Simulation summary

[DFT-r2SCAN] α-Al2O3 [R-3c], Zr on Al's site, in its lowest form at each charge (remark: not checked against measurements): relaxation volume of the defect with charge +1, electron chemical potential at the VBM = 10.6 Å3, relaxation volume at charge +1, Fermi level at the bottom of the conduction band = 18.5 Å3, biaxial strain coefficient of the formation energy ((001) plane, tensile strain positive) in charge state +1, Fermi energy at the valence-band maximum = -229 meV/%, first derivative of the defect formation energy with respect to tensile strain, [100] uniaxial stress, q = +1, Fermi level pinned at the top of the valence band = -81 meV/%
[r2SCAN+rVV10] polar orthorhombic (Pca21) Hf0.5Zr0.5O2 with Ce on 12.5% of the cation sites, (001) film at -2% biaxial strain, one quasi-random Hf14Zr14Ce4O64 cell, single domain, axis 1 the long one and 3 along the polarization as counted from fluorite (remark: not checked against measurements): piezoelectric stress constant e33 = -0.97 C m⁻², piezoelectric stress constant e31 = -0.67 C m⁻², piezoelectric stress constant e32 = -1.57 C m⁻², piezoelectric stress constant e15 = 0.04 C m⁻², piezoelectric stress constant e24 = 0.80 C m⁻²
[HSE06-D3(BJ)//r2SCAN+rVV10] native cobalt oxide, modelled as wurtzite CoO(0001) with 5.7 bridging OH/nm², reaction C6H6N* + H2 → aniline + H* at a full inhibitor layer of aniline (bound by aniline + OH* → C6H6N* + H2O; 3.6 per nm²), 1.40 nm² cell (remark: r2SCAN+rVV10 missed its lab check on layers' densities and losses; the reference surface relaxed to a lower form; the surface rearranged as it relaxed): transition-state level, with the zero of energy at the separated reactants = 0.41 eV, reaction energy from the separated reactants to the adsorbed products = -0.04 eV, overall reaction energy, separated reactants to separated products = 1.07 eV, byproduct desorption energy, E_des = 1.10 eV
[RPBE//rev-vdW-DF2] Al(CH₃CH(CH₂)CH₃)2(Me-AMD) adsorbed on the Al/Co-terminated CoAl(110) surface, Me-amd: N,N'-dimethylacetamidinate (remark: the same calculation in rev-vdW-DF2 missed its lab check; the program warned about an electronic state): E_ads (negative if bound) = 0.60 eV, formation energy (reference phases: Al(s), CH₄(g), NH₃(g), H₂(g)) = 11.43 eV
[r2SCAN+rVV10] Ru(0001) (clean surface), reaction Ti(NMe2)4 → C8H23N4Ti* + H* (by C-H scission; Ti(NMe2)4 = tetrakis(dimethylamido)titanium) at a full inhibitor layer of bis(dimethylamino)dimethylsilane (bound by SiMe2(NMe2)2 → SiC6H17N2* + ½ H2; 1.9 per nm²), less one molecule per cell,, 1.57 nm² cell: transition-state C–H distance (reacting atoms) = 1.57 Å, transition-state H–Ru distance (reacting atoms) = 2.12 Å, transition-state C–Ru distance (reacting atoms) = 2.42 Å
[transition-state theory on HSE06-D3(BJ)//r2SCAN+rVV10] clean (10-10)-oriented AlN surface, reaction N2H4(g) → N2H3* + H* (dissociative adsorption; N2H3 goes to the Al atom and H to the N atom) at two bonded surface atoms (bare Al and bare N), 1.23 nm² cell (remark: r2SCAN+rVV10 missed its lab check on barriers): log10 k_ads→TS (k in s⁻¹) at 1100 °C = 11.6, log10 k_ads→TS (k in s⁻¹) at 1350 °C = 11.9, log10 k_ads→TS (k in s⁻¹) at 1600 °C = 12.1
[scalar-relativistic PBE0] isolated In⁰–In⁰ atom pair, lowest electronic state found, spin-unrestricted (remark: unlike r2SCAN's): net number of unpaired electrons at 0.5 Å = 2
[PBE0-D3(BJ) on r2SCAN+rVV10 geometries] methyl-terminated OSG (SiCOH) with Me/Si ≈ 0.67 (Si₂₇C₁₈O₄₅H₅₄ cell), one H2 molecule, at one cell's lowest site, centred 2.83 Å from the nearest atom of the undisturbed glass, closest contact H to H 2.81 Å (remark: not checked against measurements; the glass is a bond-switching model): E_sol (vs. free gas, < 0 if bound) = -0.17 eV
[rev-vdW-DF2] WO(OH)Cl₂_ads on tungsten (110) (remark: this method missed its lab check; some starts fell apart, so it may be short-lived): formation energy (reference phases: W(s), HCl(g), H₂O(g), H₂(g)) = -4.89 eV
[r2SCAN ΔSCF on r2SCAN+rVV10 geometries] gaseous triisopropoxooxovanadium (VO(OiPr)3), O atom (bonded to C and V; one of 3 alike), isolated molecule (remark: its lab check passed, but lacked some of these elements): O 1s ionization potential (IP, relative to vacuum, aligned to one experimental line) = 536.82 eV, ΔBE(O 1s) vs. gas-phase H₂O (reference O bonded to 2 H) = -3.08 eV, initial-state contribution to the O 1s core-level shift relative to O bonded to 2 H in gas-phase H₂O = -0.09 eV, final-state term of ΔBE(O 1s) vs. gas-phase H₂O (reference O bonded to 2 H) = -2.99 eV
[ωB97M-V//ωB97X-D3(BJ)] product complex (PC) for the ligand exchange WCl₆(g) + AlH(CH₃)₂(g) → WHCl₅(g) + Al(CH₃)₂Cl(g), singlet (remark: not checked against measurements): enthalpy relative to the separated reactants at 298 K = -163.8 kJ mol⁻¹
[r2SCAN-D4//ωB97X-D3(BJ)] ionizing collision of an electron with a free TiI molecule yielding Ti + I⁺ + 2e (remark: not checked against measurements; includes a large, rough spin-orbit shift; a ground state's spin is unsure): reaction threshold energy from thermochemistry at 0 K = 14.13 eV
[optB88-vdW//rev-vdW-DF2] CH₃O(ads) → CH₃(ads) + O(ads) on the Mo(111) surface (remark: the same calculation in rev-vdW-DF2 missed its lab check): activation barrier relative to the adsorbed reactant = 1.27 eV
[r2SCAN on HSE06 geometries] diamond cubic Si [Fd-3m], Pt on Si's site next to interstitial O, charge -1, spin 1/2, about Cs symmetry, nucleus: Si with 4 Si at 2.33 to 2.37 Å, 3.99 Å from the atom with the most spin, mean of 2 alike (remark: sensitive to the k-mesh): Voronoi atomic spin population ρ = 0.022 electrons
[LC-ωPBE-D3(BJ)/SMD//B3LYP-D4] the aqueous reaction HF + In(OH)2(PH2)(H2O) → PH3 + InF(OH)2(H2O), undissociated molecules at 1 mol/L in pure water, no explicit solvent (remark: checked against only a few measurements; the continuum hydrates HF too weakly): reaction Gibbs energy ΔrG at 25 °C = -23.5 kJ mol⁻¹
[rev-vdW-DF2//r2SCAN+rVV10] amorphous MoO₃ surface bearing 4.1 OH groups per square nanometer, a model of the native oxide on Mo metal, bis(tert-butylimido)bis(dimethylamido)molybdenum adsorbed, 1.46 nm² cell (remark: not checked against measurements; an electron probably moves on adsorption; one patch of a glass that a learned potential made; the adsorbed molecule is an ion): adsorption energy of the intact molecule, negative when bound = -1.24 eV
[HSE06 on r2SCAN geometries] In-Ga-Zn oxide (amorphous, 4:1:1 metal atomic ratio), O atom (bonded to 3 In and 1 Zn; 2.80 Å from the defect) at an O vacancy holding one H (charge +1; as H on metal; the missing O was bonded to 2 In, 1 Ga and 1 Zn; nearest metals In at 2.1 Å, Ga at 2.1 Å, In at 2.2 Å, Zn at 2.4 Å and Zn at 3.4 Å) (remark: such values missed their lab check; a learned potential made the glass): C_Q(¹⁷O) = -3.90 MHz
[non-spin-polarized r2SCAN+rVV10//rev-vdW-DF2] CH₃CHC* → CH₂CHC* + H* step on a TiSi(210) slab (remark: the same calculation in rev-vdW-DF2 missed its lab check; these minima needn't be the lowest): ETS − E_min, with min the local minimum just before the transition state = 0.426 eV, reverse activation energy relative to the adjacent product-side local minimum = 0.020 eV
[optB88-vdW//rev-vdW-DF2] reaction 12 Mo(s) + chd(g) → 6 Mo2C(s) + 4 H2(g), chd: 1,3-cyclohexadiene (remark: not checked against measurements): ΔE_elec of reaction = -3.42 eV, reaction free energy at 200 °C with each gas at 1 bar = -5.94 eV, reaction free energy at 300 °C with each gas at 1 bar = -6.26 eV, reaction free energy at 400 °C with each gas at 1 bar = -6.61 eV
[ωB97M-V//ωB97X-D3(BJ)] gas-phase dissociation 4-CF3C6H4NH2 → C7H5F3N (SMILES [NH]c1ccc(C(F)(F)F)cc1) + H, parent molecule: 4-(trifluoromethyl)aniline (remark: not checked against measurements): BDE(0 K) = 3.99 eV
[scalar-relativistic r2SCAN] yttrium–rhodium neutral-atom pair in isolation, lowest electronic state found, spin-unrestricted: net number of unpaired electrons at 1.8 Å = 0.00, net number of unpaired electrons at 2 Å = 0.00
[DFT-r2SCAN] amorphous In-Zn oxide (In:Zn = 1:5), O atom (bonded to 4 Zn; 3.73 Å from the defect) at interstitial H (charge -1; as a hydroxyl; nearest metals Zn at 2.3 Å, Zn at 2.4 Å, Zn at 2.4 Å, Zn at 2.5 Å and In at 2.8 Å) (remark: not checked against measurements; a learned potential made the glass; it may ionize in a larger cell; metals trap two of the electrons, and in HSE06 such forms are almost never as stable as charge +1; without the cell's charged background, about 0.2 eV higher per unit of positive charge; with the core hole its sign may differ): O 1s XPS binding energy shift (initial-state approximation) referenced to the mean of all O sites in the defect-free film = -0.20 eV, O 1s binding energy shift without final-state effects, relative to the same atom in the absence of the defect = -0.04 eV
[unimolecular rate theory on PBE0-D3(BJ)] gaseous Ta(CH3)3Cl2, 10 Pa in 100 Pa of N2 (remark: the same calculation in ωB97M-V missed its lab check on main-group rates; faster routes may be missing): common logarithm of the total one-step unimolecular decomposition rate constant, in s⁻¹, at 100 °C = -8.5, common logarithm of the total one-step unimolecular decomposition rate constant, in s⁻¹, at 200 °C = -3.7, common logarithm of the total one-step unimolecular decomposition rate constant, in s⁻¹, at 300 °C = -0.6, common logarithm of the total one-step unimolecular decomposition rate constant, in s⁻¹, at 400 °C = 1.6, temperature at which the total single-step unimolecular decomposition rate constant reaches 0.01 s⁻¹ = 250 °C
[scalar-relativistic LDA] an isolated pair of neutral Si and Ar atoms, lowest electronic state found, relative to the separate atoms (remark: not checked against measurements): pair potential V(r) at r = 0.45 Å = 858.7 eV, pair potential V(r) at r = 0.5 Å = 636.5 eV, pair potential V(r) at r = 0.6 Å = 375.4 eV, pair potential V(r) at r = 0.7 Å = 240.1 eV, pair potential V(r) at r = 0.8 Å = 163.6 eV, pair potential V(r) at r = 0.9 Å = 114.1 eV